Simulation summary

Y_Ni in a-Ni60Nb40, site average by r²SCAN (remark: a learned potential made the glass) -> atoms-in-molecules (AIM) charge on Y 1.36 e, volume of the Bader basin of Y 13.9 Å^3, magnetic moment per Y atom 0 μ_B, nearest-neighbour distance from Y 2.54 Å
Mo [Im-3m], Y on Mo's site by r²SCAN -> partial charge on yttrium from Bader analysis 1.23 e, μ(Y) 0 μ_B, relaxation volume 7.6 Å^3, shortest yttrium-molybdenum distance 2.81 Å
Mo2N [I41/amd], Y on Mo's site by r²SCAN -> partial charge on yttrium from Bader analysis 1.58 e, μ(Y) 0 μ_B, relaxation volume 8.7 Å^3, shortest yttrium-nitrogen distance 2.23 Å
Ta5N6 [No. 193], Y-on-Ta substitution, most favorable crystallographically distinct site by r²SCAN -> partial charge on yttrium from Bader analysis 1.92 e, μ(Y) 0 μ_B, relaxation volume 7.2 Å^3, shortest yttrium-nitrogen distance 2.24 Å
wurtzite aluminum nitride [No. 186], Y–Zr complex (Y_{Al}–Zr_{Al}), charge +1, atom: Y with 5 N at 2.15 to 3.04 Å, part of the defect by r²SCAN -> ground-state Bader charge of Y 1.95 e
TiSi2 [Cmcm], Y migration by the vacancy mechanism, on Ti's site, paired with a vacancy of Ti, axes a < c < b by r²SCAN -> Bader charge of Y in the lowest-energy configuration 1.35 e, magnetic moment of the yttrium atom in the minimum-energy configuration 0 μ_B, ground-state relaxation volume 9.7 Å^3, closest Y-Si contact in the lowest-energy structure 2.67 Å, closest Y-Ti contact in the lowest-energy structure 3.32 Å
OsAl [No. 221], Y-on-Os substitution by r²SCAN -> partial charge on yttrium from Bader analysis 1.35 e, μ(Y) 0 μ_B, relaxation volume 13.4 Å^3, shortest yttrium-aluminum distance 2.80 Å, shortest yttrium-osmium distance 2.96 Å
one Y atom on free-standing monolayer 1H-MoSe2 with O in place of one Se of the upper face, where it lands from below by r2SCAN+rVV10 -> atoms-in-molecules (AIM) charge on Y 1.31 e, Hirshfeld spin moment of Y 0.99 μ_B, total magnetization 3 μ_B, r_min(Y–Se) 2.67 Å, r_min(Y–Mo) 3.45 Å